| formula | space group | system | lab value | method | remark | result |
|---|---|---|---|---|---|---|
| Pb2AlTaO6 | Fm-3m | at 4.5 GPa | - | PBEsol | without LO-TO splitting | highest-frequency Γ mode without LO–TO splitting 852 1/cm |
| TiCo₂Al₂ | I4/mmm | - | - | SCAN+rVV10 | doubtful: it relaxed to a cell whose proportions differ from the given one's by over 8% | N(E) within ~0.2 eV of E_F 0.529 states/eV per atom; near-E_F spin polarization -26.63 %; highest spin magnetic moment among all atomic sites 1.560 μ_B |
| 8H-silicon carbide | - | -0.5% (0001) biaxial strain | unstrained SiC (cubic, F-43m): smallest direct gap 6.0 eV (300 K) | LDA | - | calculated minimum direct energy gap 2.810 eV |
| RbCu₂VS₄ | Ama2 | shear strain of +2.25% between the [100] and [010] directions | - | r²SCAN | - | lowest zone-center optical phonon frequency (negative if imaginary) 48.75 1/cm |
| Sr2Ag2Al | Immm | - | - | optB86b-vdW | - | N(E) within ~0.2 eV of E_F 0.564 states/eV per atom |
| BaAg2 | P6/mmm | - | - | HSE06 | - | calculated VBM–CBM gap 0.00 eV |
| Ta2Nb3V | R-3m | - | - | r²SCAN | - | average volume per atom 17.6 Å³ per atom |
| Sn₂Ge₃Si₃ | Pm | - | - | r²SCAN | - | a-axis lattice constant 5.813 Å; lattice parameter b 4.099 Å; cell length c 8.195 Å; theoretical density 4.588 g/cm3; average nearest-neighbor distance ⟨d_NN⟩ 2.463 Å; conventional unit-cell parameter β 90.17 degrees |
| TiWSSe3 | P3m1 | - | - | HSE06+D3(BJ) | - | N(E) within ~0.2 eV of E_F 0.159 states/eV per atom; G_Hill 39.98 GPa; isotropic Young's modulus in the Voigt–Reuss–Hill (VRH) scheme 98.69 GPa; elastic stiffness coefficient c11 194.6 GPa; elastic stiffness coefficient c12 50.90 GPa; elastic stiffness coefficient c13 14.29 GPa |
| K₂CdSiTe₄ | I4̄2m | - | - | WC | - | average volume per atom 31.8 Å³ per atom |
| InGaS₂ | C2/c | - | - | r²SCAN | - | transverse elastic wave velocity in the polycrystal 1.571 km/s; Debye temperature from elastic constants 178.9 K |
| TiTa2Mo3 | P4/mmm | - | - | PBEsol | - | lowest zone-center optical phonon frequency (negative if imaginary) 63.24 1/cm |